Calculated properties

compound; space group; case; method; lowest ω_opt(Γ) (< 0 if imaginary) [cm^-1]
ordered Al0.5In0.5Sb; #115; +0.75% uniaxial strain along [001]; DFT-LDA; 48.09
Ca2ZrTeO6; #12; -; SevenNet-l3i5 (machine-learned potential); -233.9
RhNiAl2; #123; -1.2% biaxial strain in the (001) plane; PET-OMat-S (machine-learned potential); 145.9
matlockite-type CaFI; #129; -; PET-MAD-S 1.6 (machine-learned potential); 58.24
Ni3Ag2CuSn2; Pm; -; MACE-MPA-0 (machine-learned potential); 51.86
Al2NP; P3m1; -2.25% biaxial strain in the (10-10) plane, other dimensions held; MACE-MPA-0 (machine-learned potential); 158.0
ZrVN2; #123; -; GGA-PBEsol; 148.0
CaMnCo10; #191; -; PET-OMat-S (machine-learned potential); 48.11